First-principles data

Compound  Space group  Functional  Remark  Enthalpy of mixing ΔH_mix from the Amm2 end members KTiSn2O6 and KTiZr2O6 [meV per atom]
KTiZrSnO6  Cm  MACE-MPA-0 (machine-learned potential)  doubtful: the cell and its end members may not have kept one structure  -35.02